{"compound": "ZnMe2 adsorbed on Si(100)-(2×1), with one H on each dimer atom", "system": "coverage 0.85 per nm², intact", "method": "rev-vdW-DF2//r2SCAN+rVV10", "remark": "not checked against measurements; at best metastable, as a reacted form is lower in r2SCAN+rVV10", "E_ads (negative for stable adsorption) [eV]": -0.33}
{"compound": "non-crystalline Si3N4 with 4.3 surface NH2 and 4.3 surface NH per square nanometer", "system": "reaction N-H* + Hf(OtBu)4 → N-Hf(OtBu)3* + tBuOH (Hf(OtBu)4 = tetrakis(tert-butoxo)hafnium) at a full inhibitor layer of acetic acid (bound by AcOH + NH2* → C2H3O2* + NH3; 4.3 per nm²), less one molecule per cell,, 1.16 nm² cell", "method": "rev-vdW-DF2//r2SCAN+rVV10", "remark": "not checked against measurements; crowded by its periodic images; its edge-sharing tetrahedra may be unusually reactive; one patch of a glass that a learned potential made; the slab has a lower form", "activation energy E_a referenced to the adsorbed state [eV]": 2.29}
{"compound": "zincblende Ga0.75Sc0.25N with 8.33% La cation substitution", "system": "stress-free, one quasi-random Ga32Sc12La4N48 cell", "method": "r²SCAN", "remark": "not checked against measurements", "a-axis lattice parameter [Å]": 4.679}
{"compound": "the reaction BHOC(CH3)(CHC(CH3)(O))* → acac* + BH* on Ir(211)", "system": "acac: acetylacetonate", "method": "harmonic transition-state theory on r2SCAN+rVV10//rev-vdW-DF2", "remark": "the same calculation in rev-vdW-DF2 missed its lab check on barriers", "log10 of the forward rate coefficient in s⁻¹ at 200 °C": 4.6, "log10 of the forward rate coefficient in s⁻¹ at 300 °C": 6.0, "log10 of the forward rate coefficient in s⁻¹ at 400 °C": 7.0, "base-10 logarithm of the per-site reverse rate constant in s⁻¹ at 300 °C and unit coverages": 0.6}